First-principles data

Cu2O(100) with a bridging OH density of 5.6 nm⁻², as a model of the native oxide on Cu, reaction O-H* + MoCl5 → O-MoCl4* + HCl at a full inhibitor layer of aniline (bound by aniline + OH* → C6H6N* + H2O; 4.2 per nm²), A = 1.43 nm² per cell
functional: rev-vdW-DF2//r²SCAN+rVV10
remark: not checked against measurements
TS energy relative to separated reactants: 1.61 eV
TS energy on the inhibited surface relative to that on the uninhibited surface, each at its best site: 3.09 eV
reaction energy from the separated reactants to the adsorbed products: 0.17 eV
E(separated products) − E(separated reactants): 0.43 eV